When AlIn4P4Sb (No. 82) is calculated with MACE-MPA-0 (machine-learned potential), the formation energy per atom is -0.26 eV per atom.

We ran SevenNet-0 (machine-learned potential) on a (110)-oriented HgY surface (No. 221) (film thickness 7.8 Å) and found that its surface energy is 0.62 J/m^2.